First-principles data

triclinic CeZr7O16 (P1) was studied in r2SCAN, where its electric field gradient V_zz at Ce equals 11.6 ×10²¹ V/m² and its η_Q(Ce) equals 0.47.

Within r2SCAN+rVV10, chalcopyrite InAlAs2 (I-42d) is found to have an electric field gradient V_zz at In of 1.59 ×10²¹ V/m², a η_Q(In) of 0.00, an unsigned quadrupole coupling constant (QCC) of In of 29.7 MHz, an In NQR frequency ν_NQR (highest line) of 4.94 MHz, an electric field gradient V_zz at Al of -0.28 ×10²¹ V/m² and a η_Q(Al) of 0.00.

Within r2SCAN, orthorhombic Ta2CuSi (Amm2) is found to have an electric field gradient V_zz at Cu of 1.47 ×10²¹ V/m², a η_Q(Cu) of 0.11, an unsigned quadrupole coupling constant (QCC) of Cu of 7.80 MHz, a Cu NQR frequency ν_NQR (highest line) of 3.91 MHz, an electric field gradient V_zz at Si of 0.76 ×10²¹ V/m² and a η_Q(Si) of 0.50.

C10H16N6S (P-1) was studied in r2SCAN+rVV10, where its electric field gradient V_zz at S equals 22.8 ×10²¹ V/m², its η_Q(S) equals 0.56, its unsigned quadrupole coupling constant (QCC) of S equals 38.2 MHz and its S NQR frequency ν_NQR (highest line) equals 20.1 MHz.

monoclinic RbAcTiSe4 (P2_1/m) was studied in r2SCAN+rVV10, where its electric field gradient V_zz at Rb equals 1.42 ×10²¹ V/m², its η_Q(Rb) equals 0.07, its unsigned quadrupole coupling constant (QCC) of Rb equals 4.58 MHz, its Rb NQR frequency ν_NQR (highest line) equals 2.29 MHz, its electric field gradient V_zz at Ac equals 17.4 ×10²¹ V/m² and its η_Q(Ac) equals 0.61.

Within r2SCAN, trigonal Sc9Ga3O2 (P-3m1) is found to have an electric field gradient V_zz at O of -0.04 ×10²¹ V/m².

Within r2SCAN, tetragonal Cu4Au5In (P4/mmm) is found to have an electric field gradient V_zz at In of -2.90 ×10²¹ V/m², a η_Q(In) of 0.00, an unsigned quadrupole coupling constant (QCC) of In of 54.1 MHz and an In NQR frequency ν_NQR (highest line) of 9.02 MHz.

Within r2SCAN+U, tetragonal MgFeAlO4 (P4_122) is found to have an electric field gradient V_zz at Al of 0.22 ×10²¹ V/m², a η_Q(Al) of 0.16, an unsigned quadrupole coupling constant (QCC) of Al of 0.763 MHz and an Al NQR frequency ν_NQR (highest line) of 0.228 MHz.

spinel MgFe2O4 was studied in r2SCAN+U, where its electric field gradient V_zz at O equals -0.66 ×10²¹ V/m², its η_Q(O) equals 0.48, its unsigned quadrupole coupling constant (QCC) of O equals 0.410 MHz and its O NQR frequency ν_NQR (highest line) equals 0.118 MHz.

Th(BH4)3 (Fm-3c) was studied in r2SCAN, where its electric field gradient V_zz at Th equals 0.00 ×10²¹ V/m², its electric field gradient V_zz at B equals -0.11 ×10²¹ V/m², its η_Q(B) equals 0.00, its unsigned quadrupole coupling constant (QCC) of B equals 0.111 MHz, its B NQR frequency ν_NQR (highest line) equals 0.056 MHz and its electric field gradient V_zz at H equals 1.67 ×10²¹ V/m².

Within r2SCAN+rVV10, orthorhombic RbAgPu2Te4 (Cmcm) is found to have an electric field gradient V_zz at Rb of 0.92 ×10²¹ V/m², a η_Q(Rb) of 0.47, an unsigned quadrupole coupling constant (QCC) of Rb of 2.98 MHz, a Rb NQR frequency ν_NQR (highest line) of 1.55 MHz, an electric field gradient V_zz at Ag of -3.08 ×10²¹ V/m² and a η_Q(Ag) of 0.94.

Within r2SCAN, Ti5WIn2 (I4/mmm) is found to have an electric field gradient V_zz at W of 25.8 ×10²¹ V/m², a η_Q(W) of 0.01, an electric field gradient V_zz at In of -7.25 ×10²¹ V/m², a η_Q(In) of 0.02, an unsigned quadrupole coupling constant (QCC) of In of 135 MHz and an In NQR frequency ν_NQR (highest line) of 22.6 MHz.